We ran r²SCAN (VASP, relaxed) on sample 2 of Si0.5Ge0.5 contacted by amorphous Ti0.50(Si,Ge)0.50 with the Si atom at site 1 of plane 5 (adjacent to 2 Ge and 2 Si) replaced by As and found that its segregation energy with respect to a bulk site is -0.247 eV, its ΔΦBn is -0.641 eV and its dopant-induced volume change ΔV is 4.17 Å3.
When B_Si at the a-Ti0.50Si0.50/Si contact (plane 5, site 1, 4 Si neighbours, sample 1) is calculated with r²SCAN (our DFT code, on VASP's structure), the segregation energy with respect to a bulk site is -0.552 eV and the ΔΦBn is 0.840 eV.